First-principles data

Formula & Method & Remark & Result \\
\hline
Pt(111)–WSe$_2$ monolayer interface & r²SCAN+rVV10 & - & work of adhesion W$_{adh}$ for rigid separation 0.931 J/m2; interfacial spacing 2.628 angstrom; WF of the contact 5.859 eV; vacuum level shift on adding the 2D layer -1.197 eV \\
film of PdGe on Cd$_2$SeTe(001) & r²SCAN with HSE06 band edges & this method failed a lab check: a barrier's change between two contacts on one III–V crystal; this method failed a lab check: a barrier's change between two nitrides or other such compounds on Si or Ge & electron barrier height 0.07 eV; hole barrier height 1.03 eV \\
cubic V(110)/orthorhombic Mg$_2$SiO$_4$(100) interface & r²SCAN+rVV10 with HSE06 band edges & this method failed a lab check: a barrier's change between two metals on one substrate & electron barrier height 2.10 eV; hole barrier height 4.68 eV \\
tetragonal W$_2$B(001)/orthorhombic BaB$_2$Se$_6$(001) & r²SCAN+rVV10 & - & minimum distance across the interface d$_{min}$ 2.46 angstrom; interface dipole potential step ΔV 0.78 eV \\
Tl(0001) bonded to SnO2-terminated cubic perovskite-structured BaSnO$_3$(001) & r²SCAN+rVV10 with HSE06 band edges & - & electron barrier height -0.14 eV \\
Al$_3$Sc(111) bonded to rock salt-structured LiF(001) & r²SCAN+rVV10 & - & interfacial separation 2.41 angstrom \\
MoTe$_2$ monolayer covered by a-Hf$_{0.6}$Sc$_{0.4}$O$_{1.8}$ & r²SCAN with hybrid band edges & a learned potential made the glass; this method failed its lab check & ΔE$_c$ (insulator relative to the semiconductor) 2.076 eV; ΔE$_v$ (hole barrier) 2.625 eV \\
tetragonal InGaP$_2$(100) [zincblende (110)]/tetragonal ZnSnP$_2$(110) heterojunction & r²SCAN+rVV10 & not checked against measurements & valence band offset (film relative to the substrate) -0.06 eV; conduction band offset (film relative to the substrate) 0.03 eV \\
PtS$_2$/MoS$_2$ van der Waals heterostructure & r²SCAN+rVV10 with HSE06 band edges & this method failed a lab check: barrier for holes & valence band offset (bottom layer relative to the top layer) 0.646 eV \\
film of MgGa$_2$ on O-terminated diamond(111) & r²SCAN with HSE06 band edges & this method failed its lab check & electron barrier height 4.08 eV; hole barrier height 1.22 eV \\
interface of Al$_{0.5}$Ga$_{0.5}$As$_{0.4375}$Sb$_{0.5625}$ with InAlAs (In content 18.75%), coherently strained to (001)-oriented InP & HSE06 + spin-orbit coupling & - & conduction band offset (second layer relative to the first layer) -0.273 eV; valence band offset (first layer relative to the second layer) 0.638 eV; calculated bandgap of the first layer 1.388 eV; calculated bandgap of the second layer 1.753 eV \\
cubic ZnS(111)A/hexagonal Si$_3$N$_4$(0001) & r²SCAN+rVV10 & - & ideal work of separation 1.85 J/m2; minimum distance across the interface d$_{min}$ 1.92 angstrom; interface dipole potential step ΔV -1.71 eV \\
Cmcm La3TaO7(001) on F-43m GaP(110) & r²SCAN+rVV10 & - & ideal work of separation 1.32 J/m2; minimum distance across the interface d$_{min}$ 1.94 angstrom; interface dipole potential step ΔV -2.12 eV \\
P6/mmm TaB2(10-11) on I4/mcm CuAl2(110) & r²SCAN+rVV10 & - & ideal work of separation 2.47 J/m2; minimum distance across the interface d$_{min}$ 2.17 angstrom; contact potential difference Φ(film) − Φ(substrate) 0.05 eV \\
YZn3 on diamond(001) & r²SCAN with HSE06 band edges & this method failed its lab check & electron barrier height 4.46 eV; hole barrier height 0.84 eV \\
tetragonal BiOF(001)/tetragonal Pb$_2$ZrTiO$_6$(110) [perovskite (100)] & r²SCAN+rVV10 & - & ideal work of separation 0.76 J/m2; minimum distance across the interface d$_{min}$ 2.26 angstrom; interface dipole potential step ΔV -0.61 eV \\